Simulation summary

Calculations on HfMo3S8 (P-6m2) with PBE+D3(BJ) yield a density of states N(E) averaged over approximately EF ± 0.4 eV of 0.105 states/eV per atom. With rev-vdW-DF2, we obtain for ordered PtSe0.5Te1.5 (Pm) a density of states N(E) averaged over approximately EF ± 0.4 eV of 0.352 states/eV per atom and a ΔE relative to the Cm configuration of -1.543 meV/atom. With r2SCAN+rVV10, we obtain for Mn3PtTe4 (C2/m) (without spin polarization) a density of states N(E) averaged over approximately EF ± 0.4 eV of 0.944 states/eV per atom. With RPBE, we obtain for GeBiSbTe4 (C2/m) (-1.6% (001) biaxial strain) (remark: doubtful: the average over energy may be far from the value at the Fermi level itself, and can even change the other way) a density of states N(E) averaged over approximately EF ± 0.4 eV of 0.436 states/eV per atom. Calculations on VW2MoSi8 (P2/m) (-1% (010) biaxial strain) with WC yield a density of states N(E) averaged over approximately EF ± 0.4 eV of 0.243 states/eV per atom. With r2SCAN+rVV10, we obtain for PdSe2 (palladium diselenide) (Pa-3) ((111) plane strained biaxially by +1.6%, remaining dimensions unchanged) a density of states N(E) averaged over approximately EF ± 0.4 eV of 0.559 states/eV per atom. Calculations on LuVIn (Fmm2) with revPBE yield a density of states N(E) averaged over approximately EF ± 0.4 eV of 0.621 states/eV per atom and a largest single-site spin moment (m_max) of 2.652 μB. With r2SCAN+rVV10, we obtain for V5B2Si T2 phase a density of states N(E) averaged over approximately EF ± 0.4 eV of 0.428 states/eV per atom. With LAK, we obtain for NaMo6Se8 (R-3) a density of states N(E) averaged over approximately EF ± 0.4 eV of 0.501 states/eV per atom. Calculations on ordered TiSi0.75Ge0.25 (Pmmm) (+2% (010) biaxial strain) with DFT (PBEsol) yield a density of states N(E) averaged over approximately EF ± 0.4 eV of 0.591 states/eV per atom and a ⟨σ∥⟩ (tension positive) of 3.781 GPa. With LAK, we obtain for RuCoNi2Si8 (P2/m) a density of states N(E) averaged over approximately EF ± 0.4 eV of 0.244 states/eV per atom. With DFT (PBEsol), we obtain for LuPd4P2 (P42/mnm) a density of states N(E) averaged over approximately EF ± 0.4 eV of 0.489 states/eV per atom, a GH of 29.82 GPa, a Young's modulus E in the Hill approximation of 84.44 GPa, a C11 of 187.0 GPa, a C12 of 146.0 GPa and a C13 of 166.1 GPa. Calculations on ordered HfSe1.25Te0.75 (Cm) (Cm ordering, 46% unlike pairs) with optB88-vdW yield a density of states N(E) averaged over approximately EF ± 0.4 eV of 0.161 states/eV per atom. With r2SCAN meta-GGA, we obtain for Cu3S4 (Fd-3m) (constrained to the Co3S4 lattice) a density of states N(E) averaged over approximately EF ± 0.4 eV of 0.669 states/eV per atom. With r2SCAN+rVV10, we obtain for NbMo3S8 (Imm2) (-1% biaxial strain in the (001) plane) (remark: doubtful) a density of states N(E) averaged over approximately EF ± 0.4 eV of 0.227 states/eV per atom. With DFT (PBEsol), we obtain for Co2AgPd (P-6m2) a density of states N(E) averaged over approximately EF ± 0.4 eV of 1.155 states/eV per atom, a spin polarization near the Fermi level of -74.07 % and a largest single-site spin moment (m_max) of 1.917 μB. With DFT (PBEsol), we obtain for CrPd3Co2O6 (C2/m) (+1.5% (001) biaxial strain) a density of states N(E) averaged over approximately EF ± 0.4 eV of 0.360 states/eV per atom, a spin polarization near the Fermi level of 15.37 %, a largest single-site spin moment (m_max) of 2.190 μB, an energy difference ΔE with respect to the unstrained lattice of 4.749 meV/atom and a ⟨σ∥⟩ (tension positive) of 4.778 GPa. With DFT-LDA, we obtain for ordered FeSn0.25Ge1.75 (Amm2) ((100) plane strained biaxially by +2%, remaining dimensions unchanged) a density of states N(E) averaged over approximately EF ± 0.4 eV of 0.556 states/eV per atom, a spin polarization near the Fermi level of -22.87 % and a largest single-site spin moment (m_max) of 1.619 μB. Calculations on Mo6SbS8 (R-3) (+3% (0001) biaxial strain) with DFT (PBEsol) yield a density of states N(E) averaged over approximately EF ± 0.4 eV of 0.451 states/eV per atom, an energy difference ΔE with respect to the unstrained lattice of 13.72 meV/atom and a ⟨σ∥⟩ (tension positive) of 3.852 GPa. With DFT (PBEsol), we obtain for TiPtSi (Pnma) (constrained to the ZrPtSi lattice) a density of states N(E) averaged over approximately EF ± 0.4 eV of 0.580 states/eV per atom. With DFT (PBEsol), we obtain for FeSn2 (iron distannide) (Fmmm) (+2% uniaxial deformation along [001], cell otherwise fixed) a density of states N(E) averaged over approximately EF ± 0.4 eV of 0.543 states/eV per atom, a largest single-site spin moment (m_max) of 1.732 μB, an energy difference ΔE with respect to the unstrained lattice of 4.424 meV/atom and a uniaxial stress (tension positive) of 3.805 GPa. When unstrained FeSn2 (C16 (CuAl2 type), I4/mcm) is measured, the ordered moment is 1.64 μB (for Fe, 5 K). Calculations on GeGa4Te7 (P-3m1) with rev-vdW-DF2 yield a density of states N(E) averaged over approximately EF ± 0.4 eV of 0.463 states/eV per atom. Calculations on Au7In3Sn2Bi3 (P3m1) (-0.5% (0001) biaxial strain) with DFT (PBE) yield a density of states N(E) averaged over approximately EF ± 0.4 eV of 0.427 states/eV per atom, an energy difference ΔE with respect to the unstrained lattice of 0.300 meV/atom and a ⟨σ∥⟩ (tension positive) of -0.167 GPa. With r2SCAN+SOC, we obtain for Hf2Zr3VN6 (C2) (+3% [010] uniaxial strain) a density of states N(E) averaged over approximately EF ± 0.4 eV of 0.354 states/eV per atom.